With PBEsol, we obtain for gamma-titanium aluminide a basal-plane resistivity scaling figure of merit (ρ_0λ) of 8.003 10⁻¹⁶ Ω m² and a c-axis resistivity–mean free path product of 10.27 10⁻¹⁶ Ω m².